DFT results

We ran DFT-HSE06 on the (0001) surface of MnFe2Ni2 (R-3m) (12.0 Å film) (remark: doubtful: the cells may be in different spin or electronic states, so their differences needn't come from the stated change) and found that its electron work function is 4.54 eV.
We ran DFT-PBEsol on a (100)-oriented surface of Al₅Ag₄ (P1̄) (8.1 Å thin film) and found that its electron work function is 4.17 eV.